We ran r2SCAN+rVV10 on Pd(SO4)2 (C2/m) (at 600 K) and found that its lattice thermal conductivity along the a axis within a single 100 nm grain is 1.1 W/m-K, its b-axis lattice thermal conductivity of a single 100 nm grain is 0.40 W/m-K and its intragrain lattice thermal conductivity along c for a grain size of 100 nm is 7.1 W/m-K. We ran DFT-r2SCAN on Sr2(CN2)F2 (P-3m1) (at 300 K) and found that its lattice thermal conductivity along the a axis within a single 100 nm grain is 6.1 W/m-K, its b-axis lattice thermal conductivity of a single 100 nm grain is 6.1 W/m-K and its intragrain lattice thermal conductivity along c for a grain size of 100 nm is 3.1 W/m-K. When Na$_2$Ca$_3$B$_5$O$_8$(SO$_4$)$_2$(OH)$_2$Cl (No. 15) (T = 300 K) is calculated with DFT-r2SCAN, the lattice thermal conductivity along the a axis within a single 100 nm grain is 1.6 W/m-K. We ran DFT-r2SCAN on CsCa(CO3)F (P-62m) (at 300 K) and found that its intragrain lattice thermal conductivity along c for a grain size of 100 nm is 2.3 W/m-K. We ran r2SCAN+U on Fr2SrV4O12 (P4/mmm) (at 300 K) and found that its lattice thermal conductivity along the a axis within a single 100 nm grain is 1.2 W/m-K, its b-axis lattice thermal conductivity of a single 100 nm grain is 1.2 W/m-K and its intragrain lattice thermal conductivity along c for a grain size of 100 nm is 1.3 W/m-K. We ran DFT-r2SCAN on Ca$_4$DyO(BO$_3$)$_3$ (No. 8) (T = 300 K) and found that its intragrain lattice thermal conductivity along c for a grain size of 100 nm is 2.0 W/m-K. When rhombohedral ferric sulfate (T = 300 K) is calculated with r2SCAN+U, the lattice thermal conductivity along the a axis within a single 100 nm grain is 1.6 W/m-K, the b-axis lattice thermal conductivity of a single 100 nm grain is 1.6 W/m-K and the intragrain lattice thermal conductivity along c for a grain size of 100 nm is 1.6 W/m-K. We ran DFT-r2SCAN on VSbO$_5$ (No. 15) (T = 300 K) and found that its lattice thermal conductivity along the a axis within a single 100 nm grain is 4.0 W/m-K, its b-axis lattice thermal conductivity of a single 100 nm grain is 3.2 W/m-K and its intragrain lattice thermal conductivity along c for a grain size of 100 nm is 5.0 W/m-K. We ran DFT-r2SCAN on Na$_3$Y(CO$_3$)$_3$ (No. 40) (T = 300 K) and found that its lattice thermal conductivity along the a axis within a single 100 nm grain is 1.3 W/m-K, its b-axis lattice thermal conductivity of a single 100 nm grain is 1.2 W/m-K and its intragrain lattice thermal conductivity along c for a grain size of 100 nm is 1.1 W/m-K. When Co(VO)$_2$(PO$_4$)$_2$·4H$_2$O (No. 2) (T = 300 K) is calculated with r2SCAN+U, the lattice thermal conductivity along the a axis within a single 100 nm grain is 3.5 W/m-K and the b-axis lattice thermal conductivity of a single 100 nm grain is 3.4 W/m-K. We ran DFT-r2SCAN on BaHf(PO$_4$)$_2$ (No. 147) (T = 300 K) and found that its intragrain lattice thermal conductivity along c for a grain size of 100 nm is 1.1 W/m-K. We ran r2SCAN+rVV10 on Dy(OH)2Cl (P21/m) (at 300 K) and found that its intragrain lattice thermal conductivity along c for a grain size of 100 nm is 2.0 W/m-K. We ran DFT-r2SCAN on MgS2O7 (P-1) (at 300 K) and found that its lattice thermal conductivity along the a axis within a single 100 nm grain is 3.1 W/m-K, its b-axis lattice thermal conductivity of a single 100 nm grain is 2.3 W/m-K and its intragrain lattice thermal conductivity along c for a grain size of 100 nm is 1.9 W/m-K. When potassium lanthanum tetraphosphate (No. 4) (T = 300 K) is calculated with DFT-r2SCAN, the lattice thermal conductivity along the a axis within a single 100 nm grain is 1.3 W/m-K and the intragrain lattice thermal conductivity along c for a grain size of 100 nm is 0.85 W/m-K. We ran DFT-r2SCAN on CsPbPO4 (Pnma) (at 300 K) and found that its b-axis lattice thermal conductivity of a single 100 nm grain is 1.1 W/m-K. When calcium titanium phosphate (No. 148) (T = 300 K) is calculated with DFT-r2SCAN, the intragrain lattice thermal conductivity along c for a grain size of 100 nm is 1.6 W/m-K. We ran DFT-r2SCAN on magnesium cyanamide (No. 122) (T = 300 K) and found that its lattice thermal conductivity along the a axis within a single 100 nm grain is 3.4 W/m-K, its b-axis lattice thermal conductivity of a single 100 nm grain is 3.4 W/m-K and its intragrain lattice thermal conductivity along c for a grain size of 100 nm is 6.7 W/m-K. When zirconium selenite (No. 14) (T = 300 K) is calculated with DFT-r2SCAN, the lattice thermal conductivity along the a axis within a single 100 nm grain is 1.6 W/m-K, the b-axis lattice thermal conductivity of a single 100 nm grain is 1.3 W/m-K and the intragrain lattice thermal conductivity along c for a grain size of 100 nm is 0.98 W/m-K. We ran r2SCAN+rVV10 on BSeF (R3m) (at 300 K) and found that its lattice thermal conductivity along the a axis within a single 100 nm grain is 13 W/m-K, its b-axis lattice thermal conductivity of a single 100 nm grain is 13 W/m-K and its intragrain lattice thermal conductivity along c for a grain size of 100 nm is 1.7 W/m-K. When CaMg$_2$(PO$_4$)$_2$ (No. 147) (T = 600 K) is calculated with DFT-r2SCAN, the lattice thermal conductivity along the a axis within a single 100 nm grain is 1.9 W/m-K, the b-axis lattice thermal conductivity of a single 100 nm grain is 1.9 W/m-K and the intragrain lattice thermal conductivity along c for a grain size of 100 nm is 1.7 W/m-K. We ran r2SCAN+U+rVV10 on manganese(IV) sulfate (No. 12) (T = 300 K) and found that its lattice thermal conductivity along the a axis within a single 100 nm grain is 1.3 W/m-K, its b-axis lattice thermal conductivity of a single 100 nm grain is 0.66 W/m-K and its intragrain lattice thermal conductivity along c for a grain size of 100 nm is 12 W/m-K. When Zr(C$_2$O$_4$)(OH)$_2$ (No. 15) (T = 300 K) is calculated with DFT-r2SCAN, the lattice thermal conductivity along the a axis within a single 100 nm grain is 6.9 W/m-K, the b-axis lattice thermal conductivity of a single 100 nm grain is 2.0 W/m-K and the intragrain lattice thermal conductivity along c for a grain size of 100 nm is 4.6 W/m-K. We ran DFT-r2SCAN on nickel hydrogencyanamide (No. 58) (T = 300 K) and found that its lattice thermal conductivity along the a axis within a single 100 nm grain is 4.1 W/m-K, its b-axis lattice thermal conductivity of a single 100 nm grain is 6.1 W/m-K and its intragrain lattice thermal conductivity along c for a grain size of 100 nm is 9.5 W/m-K. When KVO2(SO4) (P212121) (at 300 K) is calculated with DFT-r2SCAN, the lattice thermal conductivity along the a axis within a single 100 nm grain is 1.5 W/m-K.